Simulation summary

polar Pca2_1 Hf0.5Zr0.5O2(001) slab between the (110) faces of two tungsten electrodes shorted together, 8 cation planes thick, ordered alloy, bcc W strained to fit the film, abrupt single-domain model, polarization counted from cubic fluorite, with 1/6 O removed for each outermost cation at its top interface, polarized away from the top interface
functional: TASK on r2SCAN+rVV10 geometries
remark: not checked against measurements
out-of-plane internal field E_int in the film (positive if parallel to the polarization): 2.2 MV/cm

4H-silicon carbide, substitutional aluminum impurity at the carbon site, 4H phase, 1×10²⁰ cm⁻³ defects on C h sites, charge state -1, without free-carrier scattering, orientationally averaged
functional: HSE06 (partly with r2SCAN force constants) + T-matrix and Boltzmann transport
remark: the same calculation in r2SCAN missed its lab check on dopants that give free carriers; the defect's scattering is probably a little low; from a small supercell, whose images affect the defect strongly
lattice thermal conductivity κ_L at 200 K: 373 W/(m K)
lattice thermal conductivity κ_L at 400 K: 154 W/(m K)
lattice thermal conductivity κ_L at 600 K: 103 W/(m K)